DFT results

With r2SCAN+U, we obtain for KBiV2O6 (I4mm) a calculated Eg of 1.8 eV.
With r2SCAN+rVV10, we obtain for HfTiSe4 (P2/m) a crystal density of 6.34 g cm⁻³, a decomposition energy ΔEd (compound minus competing phases) of 15 meV/atom and a cohesive energy of 5.14 eV/atom.
With r2SCAN+rVV10, we obtain for Rb7Pt6Sb4 (R-3m) an average volume per atom of 30 Å3/atom.
With r2SCAN+rVV10, we obtain for Cs2KP (F-43m) a calculated Eg of 1.7 eV.